Al2 C3 Cs3 Nb1 (space group P-62m), (10-10) surface, 21.4 Å slab; DFT (PBE) (remark: doubtful: the cells may differ in a second way, such as a distortion that only some of them made, so their differences needn't come from the stated change); mean distance to the nearest neighbour: 2.513 Å; distance between the film's outermost nuclei: 29.19 Å; shortest distance between two atoms: 1.850 Å
Al1 Ga1 In2 N4 (space group I-4), neutral V_In defect (site 1 of 2), +1.5% biaxial strain in the (001) plane, 32-atom supercell; LAK; net spin moment of the cell: 1 μB; largest spin moment on one atom: 0.189 μB
Ge5 N8 Si1 (space group Pm), Al_Ge defect (site 1 of 5), substituted fraction x = 1/10; DFT (LDA); theoretical widest gap near the Fermi level: 2.280 eV; theoretical gap between filled and empty levels: 0.000 eV
tantalum digermanide (space group P6222), (0001) surface, 13.5 Å slab; DFT (PBEsol); surface energy: 2.0 J/m2